Calculated properties

compound & symmetry & system & functional & result \\
\hline
tetragonal BiOBr & P4/nmm & -0.75% uniaxial strain along [100] & r2SCAN+D3(BJ) & softest optical mode frequency at q = 0 (negative if unstable) 61.58 1/cm \\
C & - & atomically thin sheet & GGA-PBE & softest optical mode frequency at q = 0 (negative if unstable) 875.4 1/cm \\
cubic LiMgPdHg & F4̄3m, #216 & - & GGA-PBE & softest optical mode frequency at q = 0 (negative if unstable) 114.8 1/cm \\
MoP & P-6m2 & -2.25% biaxial strain in the (0001) plane, other dimensions held & LDA & softest optical mode frequency at q = 0 (negative if unstable) 443.8 1/cm \\
cubic BaSrTi₂O₆ & Fm3̄m, #225 & ε_[111] = -3%, uniaxial & CHGNet 0.3.0 (machine-learned potential) & softest optical mode frequency at q = 0 (negative if unstable) -147.2 1/cm \\
Nb7NiSi8 & Pm & - & MACE-MPA-0 (machine-learned potential) & softest optical mode frequency at q = 0 (negative if unstable) 60.49 1/cm \\
cubic TiSiO₄ & F4̄3m, #216 & - & GGA-PBEsol & softest optical mode frequency at q = 0 (negative if unstable) 18.82 1/cm; mean electronic dielectric constant ε∞ 2.597; static refractive index n(0) averaged over directions 1.612; refractive index difference ne − no 0.000 \\
rhombohedral PbSiP₂ & R3m, #160 & - & PET-OMAD-S+D3(BJ) (machine-learned potential) & softest optical mode frequency at q = 0 (negative if unstable) 47.89 1/cm \\
cubic Cs₃Sr & Pm3̄m, #221 & - & GGA-PBEsol & softest optical mode frequency at q = 0 (negative if unstable) 32.38 1/cm \\
Al2TeSe & - & sheet & r²SCAN & softest optical mode frequency at q = 0 (negative if unstable) 56.46 1/cm \\
trigonal NbMoN₂ & P3̄m1, #164 & - & PET-OMAD-S (machine-learned potential) & softest optical mode frequency at q = 0 (negative if unstable) 103.7 1/cm \\
tetragonal Al₃PAs₂ & I4̄m2, #119 & ε_[100] = +1.5%, uniaxial & LDA & softest optical mode frequency at q = 0 (negative if unstable) 90.47 1/cm; mean electronic dielectric constant ε∞ 9.144; static refractive index n(0) averaged over directions 3.024 \\
NiAs-type AlAs & P6₃/mmc, #194 & - & BLYP & softest optical mode frequency at q = 0 (negative if unstable) 66.43 1/cm \\
In2GaSb3 & P3m1 & - & r²SCAN & softest optical mode frequency at q = 0 (negative if unstable) 35.92 1/cm \\
TiN & - & +1.5% biaxial strain in (001), no Poisson relaxation & AM05 & softest optical mode frequency at q = 0 (negative if unstable) 487.2 1/cm \\
In₂TeSe & - & atomically thin sheet, both in-plane lattice constants changed by +0.75% & PET-OMat-S (machine-learned potential) & softest optical mode frequency at q = 0 (negative if unstable) 33.68 1/cm \\
VTe₂ & - & atomically thin sheet & LDA & softest optical mode frequency at q = 0 (negative if unstable) 103.0 1/cm \\
2H-SiC & - & +2.4% biaxial strain in (101̄0), no Poisson relaxation & AM05 & softest optical mode frequency at q = 0 (negative if unstable) 251.7 1/cm \\
CaF2-type CoSi₂ & - & - & GGA-PBE & softest optical mode frequency at q = 0 (negative if unstable) 331.1 1/cm \\
trigonal TaNbC₂ & P3̄m1, #164 & with the lattice vectors of TaMoC₂ & SevenNet-l3i5 (machine-learned potential) & softest optical mode frequency at q = 0 (negative if unstable) 102.1 1/cm \\
orthorhombic Ca₃AsSb & Pmm2, #25 & +2% (001) biaxial strain & GGA-PBE & softest optical mode frequency at q = 0 (negative if unstable) 69.82 1/cm \\
tetragonal BaCaTi₂O₆ & P4mm, #99 & - & SevenNet-0+D3(BJ) (machine-learned potential) & softest optical mode frequency at q = 0 (negative if unstable) -86.78 1/cm \\
tetragonal Cu₂ZnSnSe₄ & I4̄2m, #121 & - & WC & softest optical mode frequency at q = 0 (negative if unstable) 52.80 1/cm \\
BaCaSn2O6 & Amm2 & - & MACE-MPA-0 (machine-learned potential) & softest optical mode frequency at q = 0 (negative if unstable) -86.90 1/cm \\
rhombohedral PbSiC₂ & R3m, #160 & - & GGA-PBEsol & softest optical mode frequency at q = 0 (negative if unstable) 138.0 1/cm \\
hexagonal Gd₂O₃ & P3̄m1, #164 & ε_[11̄00] = -4.5%, uniaxial & r²SCAN & softest optical mode frequency at q = 0 (negative if unstable) 102.5 1/cm \\
Cs2PdI6 & Fm-3m & -1% uniaxial strain along [110] & GGA-PBEsol & softest optical mode frequency at q = 0 (negative if unstable) 27.76 1/cm \\
cubic KF & Fm3̄m, #225 & +1.6% (001) biaxial strain & PBEsol+D3(BJ) & softest optical mode frequency at q = 0 (negative if unstable) 192.1 1/cm \\
Nb3Mo5 & C2/m & - & PET-MAD-S 1.6 (machine-learned potential) & softest optical mode frequency at q = 0 (negative if unstable) 117.9 1/cm \\
trigonal Pb₃SiSe & P3m1, #156 & - & PET-OMat-S (machine-learned potential) & softest optical mode frequency at q = 0 (negative if unstable) 19.08 1/cm \\
Hf2Zr3S10 & - & sheet, +1.2% biaxial strain in its plane & PET-MAD-S 1.6 (machine-learned potential) & softest optical mode frequency at q = 0 (negative if unstable) 28.84 1/cm \\
PtSe₂ & - & atomically thin sheet, both in-plane lattice constants changed by +2% & SevenNet-0 (machine-learned potential) & softest optical mode frequency at q = 0 (negative if unstable) 113.6 1/cm \\